First-principles data

- amorphous In-Zn oxide (In:Zn = 2:1), O atom (neighbours Zn at 1.96 Å (which has 5 O), In at 2.07 Å (5 O), In at 2.25 Å (6 O), In at 2.30 Å (6 O)), defect-free, quenched sample 5, 1 eV broadening, energy scale calibrated to ZnO's measured peak: r2SCAN with half a core hole (remark: not checked against measurements; a learned potential made the glass) peak cross-section of the O K-edge absorption (1st of 4 peaks) 0.99 Mb, peak cross-section of the O K-edge absorption (2nd of 4 peaks) 0.94 Mb, peak cross-section of the O K-edge absorption (3rd of 4 peaks) 0.50 Mb, peak cross-section of the O K-edge absorption (4th of 4 peaks) 0.43 Mb
- Al2O3 (amorphous, bare surface), surface Al atom (bonded to 5 O; 2.5 Å below the adsorbate-free surface's top heavy atom) beside intact adsorbed RuCp2, surface coverage 0.90 nm⁻²: r2SCAN ΔSCF on r2SCAN+rVV10 geometries (remark: its lab check passed, but had no case like this; one small patch, and a learned potential made the glass; a bond of the surface opens) core-level Al 2p3/2 binding-energy shift (relative to the substrate's own line) 0.17 eV, initial-state part of the Al 2p3/2 shift (relative to the substrate's own line) 0.17 eV, final-state (screening) part of the Al 2p3/2 shift (relative to the substrate's own line) 0.00 eV
- NH2NH* on Ir(211) at an acac precoverage of 1.6 nm⁻², 1.82 nm² cell, acac: acetylacetonate: r2SCAN+rVV10//rev-vdW-DF2 (remark: the same calculation in rev-vdW-DF2 missed its lab check on clean surfaces; the layer rearranges into a higher form than its reference, and a lower one may exist; the layer has a lower arrangement that the search missed; the search may have missed a lower arrangement of the layer; the clean surface's cell may differ in width) change in adsorption energy from the clean surface (positive if weaker) 0.27 eV
- gaseous VO(NH2)2, name: diamidooxovanadium: binary-encounter-Bethe (BEB) theory on Hartree-Fock orbitals with an ωB97M-V threshold (remark: not checked against measurements; its ionization threshold is unsure) electron-impact ionization rate coefficient (Maxwellian electrons, kT = 2 eV) 2.2e-16 m³/s, electron-impact ionization rate coefficient (Maxwellian electrons, kT = 3 eV) 1.7e-15 m³/s
- c-In2O3, Hf-vacancy pair (Hf_In–v_O), In site in a shell of 6 O, mean radius 2.19 Å, charge states +2 and +1 with net moments of 1 μB and 0 μB respectively: HSE06 (remark: the pair isn't bound at some charges; such values missed their lab check) relaxation energy (charge +2, from the geometry of charge +1) 0.79 eV, Huang Rhys factor (charge +2, from the geometry of charge +1) 46, effective phonon energy (charge +2, along the +2/+1 configuration coordinate) 13 meV, effective phonon energy (charge +1, along the +2/+1 configuration coordinate) 16 meV
- amorphous Ga-Zn mixed oxide with a molar Ga-to-Zn ratio of 1:2, O atom (neighbours Zn at 1.92 Å (which has 4 O), Zn at 1.93 Å (4 O), Zn at 2.02 Å (3 O), Zn at 2.06 Å (5 O); 3.53 Å from the defect) at an O vacancy (charge 0; the missing O was bonded to 1 Ga and 3 Zn; nearest metals Zn at 1.7 Å, Zn at 1.8 Å, Zn at 1.9 Å, Ga at 3.0 Å and Zn at 3.2 Å): LAK on r2SCAN geometries (remark: such values missed their lab check; a learned potential made the glass; includes a lasting rearrangement of the glass) quadrupole coupling C_Q of ¹⁷O -1.68 MHz, field-gradient asymmetry η 0.65
- saddle point for the gas-phase WBr5 + SiH2Cl2 → W(SiHCl2)Br4 + HBr silylation reaction, doublet reaction channel: ωB97X-D3(BJ) magnitude of the imaginary frequency 199 cm-1, total Hirshfeld charge on the first reactant's atoms 0.02 e, net spin population on the first reactant's atoms 1.03
- adlayer of acac on Al/Cu-terminated θ-CuAl2(101), 1.88 nm² cell, acac: acetylacetonate: optB88-vdW//rev-vdW-DF2 (remark: not checked against measurements; the surface itself rearranges) mean formation energy per adsorbate (4.3 per nm², against CH4(g), H2O(g) and H2(g)) 3.81 eV